Calculated properties

When LaOBr on BiITe is calculated with r²SCAN+rVV10, the interlayer binding energy per unit area is 10.1 meV/Å^2, the interlayer distance d is 3.63 angstrom and the interface dipole barrier is -0.0633 eV.
When phosphorene on HfNI is calculated with r²SCAN+rVV10, the interlayer binding energy per unit area is 17.1 meV/Å^2, the interlayer distance d is 3.64 angstrom and the interface dipole barrier is 0.125 eV.